hybrid DFT (HSE06) gives monoclinic Ag2ZnSnSe3Te (Cm) a cell volume per atom of 27.9 Å³ per atom.

DFT (r2SCAN) predicts that Sn2GeSi5 (Imm2) has a cell volume per atom of 23.9 Å³ per atom.